{"compound": "bare buckled-dimer Si(100)-p(2×2) + F (1.7 nm⁻²)", "system": "recoil ejection of F from the surface, kick along the outward normal to the F atom, which has 1 F-Si bond to the surface and is outermost, 1.18 nm² cell at 0 K", "method": "DFT-r2SCAN", "remark": "Bader's method divides the host's own bonds unreliably", "average QTAIM charge of the Si atoms directly bonded to it before the impulse [e]": 0.79}